DFT results

Formula; Space group; System; Functional; Remark; Result
Al1 In1 Sb2; P-4m2; neutral indium on the aluminum site (In(Al)), 32-atom supercell at +1% (001) epitaxial strain; DFT-PBEsol; -; "mean outward shift of the defect site's first shell of neighbours 0.121 Å; largest shift of a host atom 0.121 Å"
Al1 As6 Ga3 In2; Cm; -; r2SCAN+rVV10; doubtful: it includes the strain energy of another functional's geometry; formation energy -0.42 eV/atom
Mo3 N4 Nb1; P-6m2; zirconium on the niobium site (Zr(Nb)), 1 out of 4; PET-OMAD-S (machine-learned potential); -; substitution energy -0.46 eV
C1 Hf2 N3 Zr2; R-3m; -; DFT-r2SCAN; -; density of states within about 0.4 eV of the Fermi level 0.245 states/eV per atom
HfSn2S3Se3; -; sheet; DFT-PBEsol; -; energy of mixing from SnSSe and HfSSe as such sheets 20.70 meV/atom
4H-SiC; -; gallium on the silicon site (Ga(Si)) (site 2 of 2), 1 out of 16; DFT-PBEsol; -; "lattice constant a 3.093 Å; lattice constant c 10.19 Å; mean distance from the doped site to its 4 nearest neighbours 2.013 Å; change in volume per atom 1.371 %"
In3 Mg1; I4/mmm; -; DFT-PBE; -; "lattice constant a 4.578 Å; lattice constant c 9.700 Å"
Ge3 N8 Zr3; R3; antimony on the zirconium site (Sb(Zr)), 1 out of 6; DFT-PBEsol; doubtful: the moment doesn't fit the electron count, so bands are partly filled on this k-mesh; "net spin moment of the cell 0.776 μB; largest spin moment on one atom 0.126 μB"